Computed values

- Mg2Mn3O8 in C2/m: r2SCAN+U shifted to the HSE06 gap onset of direct absorption at 1 per μm 3.81 eV, calculated onset above band gap 0.11 eV, onset of direct absorption at 10 per μm 4.10 eV, direct absorption at 589 nm 0.00 per μm, efficiency of an ideal solar cell 0.5 μm thick by direct absorption 0.2 %
- BaAg2HfF8 in P2/m, No. 10: r2SCAN shifted to the HSE06 gap onset of direct absorption at 1 per μm 5.82 eV, calculated onset above band gap 1.48 eV, onset of direct absorption at 10 per μm 7.21 eV, direct absorption at 589 nm 0.00 per μm, efficiency of an ideal solar cell 0.5 μm thick by direct absorption 0.0 %
- LiLaO2 in P21/c, No. 14: r2SCAN shifted to the HSE06 gap onset of direct absorption at 1 per μm 5.55 eV, calculated onset above band gap 0.36 eV, onset of direct absorption at 10 per μm 5.93 eV, direct absorption at 589 nm 0.00 per μm, efficiency of an ideal solar cell 0.5 μm thick by direct absorption 0.0 %
- K2CdO2 in Pbcn, No. 60: r2SCAN shifted to the HSE06 gap onset of direct absorption at 1 per μm 2.84 eV, calculated onset above band gap 0.11 eV, onset of direct absorption at 10 per μm 3.54 eV, direct absorption at 589 nm 0.00 per μm, efficiency of an ideal solar cell 0.5 μm thick by direct absorption 6.4 %
- Ca2Te3O8 in C2/c, No. 15: r2SCAN shifted to the HSE06 gap onset of direct absorption at 1 per μm 4.95 eV, calculated onset above band gap 0.00 eV, onset of direct absorption at 10 per μm 5.24 eV, direct absorption at 589 nm 0.00 per μm, efficiency of an ideal solar cell 0.5 μm thick by direct absorption 0.0 %
- GdYH2I4 in P-6m2, No. 187: r2SCAN+rVV10 shifted to the HSE06 gap onset of direct absorption at 1 per μm 4.14 eV, calculated onset above band gap 0.48 eV, onset of direct absorption at 10 per μm 4.70 eV, direct absorption at 589 nm 0.00 per μm, efficiency of an ideal solar cell 0.5 μm thick by direct absorption 0.0 %
- Mn3(BO3)2 in Pnnm: r2SCAN+U shifted to the HSE06 gap onset of direct absorption at 1 per μm 5.13 eV, calculated onset above band gap 0.93 eV, onset of direct absorption at 10 per μm 5.95 eV, direct absorption at 589 nm 0.00 per μm, efficiency of an ideal solar cell 0.5 μm thick by direct absorption 0.0 %
- C7H2NBr3 in P21/m, No. 11: r2SCAN+rVV10 shifted to the HSE06 gap onset of direct absorption at 1 per μm 4.09 eV, calculated onset above band gap 0.12 eV, onset of direct absorption at 10 per μm 4.17 eV, direct absorption at 589 nm 0.00 per μm, efficiency of an ideal solar cell 0.5 μm thick by direct absorption 0.0 %
- NiScAlO4 in Imma, No. 74: r2SCAN+U shifted to the HSE06 gap onset of direct absorption at 1 per μm 5.43 eV, calculated onset above band gap 0.54 eV, onset of direct absorption at 10 per μm 5.71 eV, direct absorption at 589 nm 0.00 per μm, efficiency of an ideal solar cell 0.5 μm thick by direct absorption 0.0 %
- Sn6GeF16 in C2/c, No. 15: r2SCAN+rVV10 shifted to the HSE06 gap onset of direct absorption at 1 per μm 4.72 eV, calculated onset above band gap 0.02 eV, onset of direct absorption at 10 per μm 5.33 eV, direct absorption at 589 nm 0.00 per μm, efficiency of an ideal solar cell 0.5 μm thick by direct absorption 0.0 %
- CsBaVO4 in Pnma, No. 62: r2SCAN shifted to the HSE06 gap onset of direct absorption at 1 per μm 5.66 eV, calculated onset above band gap 0.01 eV, onset of direct absorption at 10 per μm 5.74 eV, direct absorption at 589 nm 0.00 per μm, efficiency of an ideal solar cell 0.5 μm thick by direct absorption 0.0 %
- (H3O)Cl·5H2O in Pbcm: r2SCAN+rVV10 shifted to the HSE06 gap onset of direct absorption at 1 per μm 6.87 eV, calculated onset above band gap 0.09 eV, onset of direct absorption at 10 per μm 7.76 eV, direct absorption at 589 nm 0.00 per μm, efficiency of an ideal solar cell 0.5 μm thick by direct absorption 0.0 %
- NaZn(CO3)(OH) in Pc, No. 7: r2SCAN shifted to the HSE06 gap onset of direct absorption at 1 per μm 6.43 eV, calculated onset above band gap 0.81 eV, onset of direct absorption at 10 per μm 7.35 eV, direct absorption at 589 nm 0.00 per μm, efficiency of an ideal solar cell 0.5 μm thick by direct absorption 0.0 %
- ordered Sr0.75Ca0.25Se in Cmmm, No. 65: r2SCAN+rVV10 shifted to the HSE06 gap onset of direct absorption at 1 per μm 3.66 eV, calculated onset above band gap 0.64 eV, onset of direct absorption at 10 per μm 3.83 eV, direct absorption at 589 nm 0.00 per μm, efficiency of an ideal solar cell 0.5 μm thick by direct absorption 0.7 %
- C10H6Cl6HgN2 in P-4b2, No. 117: r2SCAN+rVV10 shifted to the HSE06 gap onset of direct absorption at 1 per μm 4.39 eV, calculated onset above band gap 0.25 eV, onset of direct absorption at 10 per μm 5.01 eV, direct absorption at 589 nm 0.00 per μm, efficiency of an ideal solar cell 0.5 μm thick by direct absorption 0.0 %
- RbFeScF6 in C2, No. 5: r2SCAN+U shifted to the HSE06 gap onset of direct absorption at 1 per μm 4.64 eV, calculated onset above band gap 0.51 eV, onset of direct absorption at 10 per μm 8.50 eV, direct absorption at 589 nm 0.00 per μm, efficiency of an ideal solar cell 0.5 μm thick by direct absorption 0.0 %
- AcAlH6 in R-3m: r2SCAN shifted to the HSE06 gap onset of direct absorption at 1 per μm 4.48 eV, calculated onset above band gap 0.96 eV, onset of direct absorption at 10 per μm 4.86 eV, direct absorption at 589 nm 0.00 per μm, efficiency of an ideal solar cell 0.5 μm thick by direct absorption 0.0 %
- Sr3Al2WO9 in P-3m1, No. 164: r2SCAN shifted to the HSE06 gap onset of direct absorption at 1 per μm 3.80 eV, calculated onset above band gap 0.30 eV, onset of direct absorption at 10 per μm 4.76 eV, direct absorption at 589 nm 0.00 per μm, efficiency of an ideal solar cell 0.5 μm thick by direct absorption 0.3 %
- C4H4CdN4O6 in P21/c, No. 14: r2SCAN+rVV10 shifted to the HSE06 gap onset of direct absorption at 1 per μm 4.89 eV, calculated onset above band gap 0.62 eV, onset of direct absorption at 10 per μm 5.11 eV, direct absorption at 589 nm 0.00 per μm, efficiency of an ideal solar cell 0.5 μm thick by direct absorption 0.0 %
- EuSc(BO3)2 in R-3, No. 148: r2SCAN shifted to the HSE06 gap onset of direct absorption at 1 per μm 3.03 eV, calculated onset above band gap 0.07 eV, onset of direct absorption at 10 per μm 3.09 eV, direct absorption at 589 nm 0.00 per μm, efficiency of an ideal solar cell 0.5 μm thick by direct absorption 4.2 %
- C13H13FO4 in P21, No. 4: r2SCAN+rVV10 shifted to the HSE06 gap onset of direct absorption at 1 per μm 5.63 eV, calculated onset above band gap 0.01 eV, onset of direct absorption at 10 per μm 6.08 eV, direct absorption at 589 nm 0.00 per μm, efficiency of an ideal solar cell 0.5 μm thick by direct absorption 0.0 %
- calcium carbonate (CaCO3) in Pnma, No. 62: r2SCAN shifted to the HSE06 gap onset of direct absorption at 1 per μm 7.38 eV, calculated onset above band gap 0.48 eV, onset of direct absorption at 10 per μm 8.44 eV, direct absorption at 589 nm 0.00 per μm, efficiency of an ideal solar cell 0.5 μm thick by direct absorption 0.0 %
- KAlP2S6 in Fdd2, No. 43: r2SCAN+rVV10 shifted to the HSE06 gap onset of direct absorption at 1 per μm 4.27 eV, calculated onset above band gap 0.73 eV, onset of direct absorption at 10 per μm 4.48 eV, direct absorption at 589 nm 0.00 per μm, efficiency of an ideal solar cell 0.5 μm thick by direct absorption 0.0 %
- glaserite-type Rb3LuV2O8: r2SCAN shifted to the HSE06 gap onset of direct absorption at 1 per μm 5.12 eV, calculated onset above band gap 0.13 eV, onset of direct absorption at 10 per μm 5.34 eV, direct absorption at 589 nm 0.00 per μm, efficiency of an ideal solar cell 0.5 μm thick by direct absorption 0.0 %
- C6H8N2O6 in C2/c, No. 15: r2SCAN+rVV10 shifted to the HSE06 gap onset of direct absorption at 1 per μm 4.63 eV, calculated onset above band gap 0.03 eV, onset of direct absorption at 10 per μm 4.94 eV, direct absorption at 589 nm 0.00 per μm, efficiency of an ideal solar cell 0.5 μm thick by direct absorption 0.0 %
- SrGdAl3O7 in Cmm2: r2SCAN shifted to the HSE06 gap onset of direct absorption at 1 per μm 6.34 eV, calculated onset above band gap 0.39 eV, onset of direct absorption at 10 per μm 6.98 eV, direct absorption at 589 nm 0.00 per μm, efficiency of an ideal solar cell 0.5 μm thick by direct absorption 0.0 %
- CoFeF4 in Pnc2: r2SCAN+U shifted to the HSE06 gap onset of direct absorption at 1 per μm 3.62 eV, calculated onset above band gap 0.03 eV, onset of direct absorption at 10 per μm 6.70 eV, direct absorption at 589 nm 0.00 per μm, efficiency of an ideal solar cell 0.5 μm thick by direct absorption 0.4 %
- TlSrScCl6 in P-31c: r2SCAN+rVV10 shifted to the HSE06 gap onset of direct absorption at 1 per μm 4.74 eV, calculated onset above band gap 0.27 eV, onset of direct absorption at 10 per μm 4.94 eV, direct absorption at 589 nm 0.00 per μm, efficiency of an ideal solar cell 0.5 μm thick by direct absorption 0.0 %
- Rb2LiAlH6 in P-3m1, No. 164: r2SCAN shifted to the HSE06 gap onset of direct absorption at 1 per μm 5.07 eV, calculated onset above band gap 1.53 eV, onset of direct absorption at 10 per μm 5.65 eV, direct absorption at 589 nm 0.00 per μm, efficiency of an ideal solar cell 0.5 μm thick by direct absorption 0.0 %
- C6H16Cl6HfN2S2 in P21/c, No. 14: r2SCAN+rVV10 shifted to the HSE06 gap onset of direct absorption at 1 per μm 4.99 eV, calculated onset above band gap 0.00 eV, onset of direct absorption at 10 per μm 5.14 eV, direct absorption at 589 nm 0.00 per μm, efficiency of an ideal solar cell 0.5 μm thick by direct absorption 0.0 %
- CuCdPtO4 in Imma, No. 74: r2SCAN shifted to the HSE06 gap onset of direct absorption at 1 per μm 2.90 eV, calculated onset above band gap 0.12 eV, onset of direct absorption at 10 per μm 3.07 eV, direct absorption at 589 nm 0.00 per μm, efficiency of an ideal solar cell 0.5 μm thick by direct absorption 5.6 %
- magnesium dititanate (MgTi2O5) in Cmcm, No. 63: r2SCAN shifted to the HSE06 gap onset of direct absorption at 1 per μm 4.59 eV, calculated onset above band gap 0.07 eV, onset of direct absorption at 10 per μm 5.88 eV, direct absorption at 589 nm 0.00 per μm, efficiency of an ideal solar cell 0.5 μm thick by direct absorption 0.0 %